Calculated properties

With r2SCAN, we obtain for a two-dimensional crystal of orthorhombic palladium disulfide (1-layer) (remark: doubtful: it includes the strain energy of another functional's geometry) a formation energy from the elements of -0.31 eV/atom. With PBE+D3(BJ), we obtain for GaAl$_7$N$_8$ in Pm, #6 a calculated largest E$_g$ near the Fermi energy of 3.935 eV and a calculated energy separation between the highest filled and lowest empty states of 3.935 eV.